Formula, Symmetry, Functional, Result
NaC2O3N2H3, No. 11, DFT (r2SCAN), electron occupation of the 1s subshell per hydrogen atom 0.6; mean energy of the filled hydrogen 1s states measured from the valence band edge -7.28 eV
C16H18ClNO, P-1, r2SCAN+rVV10, electron occupation of the 2p subshell per carbon atom 2.9; mean energy of the filled carbon 2p states measured from the valence band edge -4.52 eV; electron occupation of the 1s subshell per hydrogen atom 0.7; mean energy of the filled hydrogen 1s states measured from the valence band edge -5.04 eV; electron occupation of the 2p subshell per oxygen atom 4.7; mean energy of the filled oxygen 2p states measured from the valence band edge -3.25 eV
Zr2SbP, No. 194, DFT (r2SCAN), electron occupation of the 3p subshell per phosphorus atom 3.7; centroid of the occupied P 3p PDOS (E_F = 0) -4.08 eV
Gd5Ir2, No. 15, DFT (r2SCAN), electron occupation of the 5d subshell per gadolinium atom 2.1; centroid of the occupied Gd 5d PDOS (E_F = 0) -1.96 eV; electron occupation of the 4f subshell per gadolinium atom 7.0; centroid of the occupied Gd 4f PDOS (E_F = 0) -5.38 eV; electron occupation of the 5d subshell per iridium atom 8.0; centroid of the occupied Ir 5d PDOS (E_F = 0) -2.78 eV
CaPt5Si3, Cmcm, DFT (r2SCAN), electron occupation of the 5d subshell per platinum atom 9.0; centroid of the occupied Pt 5d PDOS (E_F = 0) -4.06 eV; electron occupation of the 3p subshell per silicon atom 2.9; centroid of the occupied Si 3p PDOS (E_F = 0) -4.58 eV
Li8TaNb7O24, No. 146, DFT (r2SCAN), electron occupation of the 5d subshell per tantalum atom 2.3; mean energy of the filled tantalum 5d states measured from the valence band edge -3.26 eV; electron occupation of the 4d subshell per niobium atom 2.5; mean energy of the filled niobium 4d states measured from the valence band edge -3.28 eV; electron occupation of the 2p subshell per oxygen atom 4.9; mean energy of the filled oxygen 2p states measured from the valence band edge -1.85 eV
Ta6Mo, R-3m, DFT (r2SCAN), electron occupation of the 5d subshell per tantalum atom 4.0; centroid of the occupied Ta 5d PDOS (E_F = 0) -1.80 eV; electron occupation of the 4d subshell per molybdenum atom 5.3; centroid of the occupied Mo 4d PDOS (E_F = 0) -1.89 eV
Cu3Fe2(SeO3)6, No. 14, r2SCAN+U, electron occupation of the 2p subshell per oxygen atom 5.0; mean energy of the filled oxygen 2p states measured from the valence band edge -2.99 eV